Calculated properties

r2SCAN+rVV10 gives monoclinic C3H6AuIN2S in P2_1/c an elastic stiffness constant C46 of 2.6 GPa.

r2SCAN gives monoclinic Ni8B2As in C2/m an ε2 at 0.5 eV excluding the intraband (Drude) term of 91, an ε2 at 0.75 eV excluding the intraband (Drude) term of 52, an ε2 at 1 eV excluding the intraband (Drude) term of 42, an ε2 at 1.25 eV excluding the intraband (Drude) term of 36, an ε2 at 1.5 eV excluding the intraband (Drude) term of 29 and an ε2 at 2 eV excluding the intraband (Drude) term of 20.

r2SCAN predicts that orthorhombic TlCeAgS3 in Cmcm has a r2SCAN band gap before spin-orbit correction of 0.73 eV.

r2SCAN+rVV10 gives monoclinic C10H3Cl6NO in P2_1 a Bader volume averaged over C sites of 9.5 Å3, a Bader volume averaged over H sites of 5.3 Å3, a Bader volume averaged over O sites of 15.4 Å3, a Bader volume averaged over N sites of 10.2 Å3 and a Bader volume averaged over Cl sites of 30.5 Å3.

r2SCAN gives tetragonal Sc3CuAu2 in P4/mmm a ħω_p (intraband, unscreened) of 5.24 eV, a lowest principal unscreened plasma frequency of 4.58 eV, a lowest plasmon energy ħω_pl of 12.25 eV, a LSPR quality factor −ε′/ε″ (λ = 633 nm) of 0.53, a solar-weighted absorptance of an optically thick sample of 40 % and a visible light transmission (VLT) through a 10 nm film of 59 %.

r2SCAN gives orthorhombic Ba5PtAg2O in Cmc2_1 a shortest Ba–O bond length of 2.39 angstrom, a shortest Ba–Pt bond length of 3.04 angstrom and a shortest Ba–Ag bond length of 3.45 angstrom.

r2SCAN+rVV10 gives triclinic C9H7NaO7 in P-1 a linear pressure coefficient of Eg of -44.5 meV/GPa, a calculated band-gap deformation potential dE_g/d ln V of 0.93 eV, a calculated direct-gap volume deformation potential aV of 0.70 eV and an incompressibility K of 20.9 GPa.

r2SCAN gives orthorhombic Mg2AgAu5 in Pbam a Bader volume averaged over Mg sites of 5.7 Å3, a Bader volume averaged over Ag sites of 17.7 Å3 and a Bader volume averaged over Au sites of 21.9 Å3.

r2SCAN gives tetragonal Fe2Rh5Cu in I4/mmm a spectral width of the hyperbolic regime of 0.00 eV and an average interband ε₂ between 800 and 2500 nm of 72.

r2SCAN+rVV10 gives Hg2SnS2Br2 in P21/c an elastic stiffness constant C46 of 1.1 GPa.

r2SCAN shifted to the HSE06 gap+SOC predicts that orthorhombic Rb2CdPb in Cmcm has a calculated energy difference ΔE (absorption onset minus band gap) of 0.29 eV, a lowest photon energy with direct absorption coefficient α_dir ≥ 10 μm⁻¹ of 1.28 eV, an α at 589 nm (direct transitions only) of 68 per μm and an ideal solar conversion efficiency of a 0.5 micron thick PV cell without phonon-assisted absorption of 9.4 %.

r2SCAN gives Sc4W2Sn3C3 in C2/c a mean net atomic charge of Sc from Bader analysis of 1.58 e, a mean net atomic charge of W from Bader analysis of 0.90 e, a mean net atomic charge of Sn from Bader analysis of -0.79 e and a mean net atomic charge of C from Bader analysis of -1.91 e.